[rev-vdW-DF2] AlCp adsorbed on Al-terminated D023-ZrAl3(110) (remark: this method missed its lab check): formation energy (against AlCp(g)) = -1.79 eV, formation energy (against Al(s), CH4(g) and H2(g)) = 4.93 eV